Compound; Case; Method; Remark; Core-level C 1s binding-energy shift (relative to C bonded to O and 2 C in gaseous acetone) [eV]
amorphous SiO2 with 4.1 OH groups/nm²; "C atom (in a molecule with no bond to the surface; bonded to O and 2 C) of intact adsorbed acetone, areal coverage of 0.69 per square nanometer"; HSE06 ΔSCF on r2SCAN+rVV10 geometries; "not checked against measurements; one small patch, and a learned potential made the glass; the surface is metastable, as it has a lower form; at best metastable, as a reacted form is lower; less sure, as electrons probably drifted into a level that the hole pulls down"; 0.59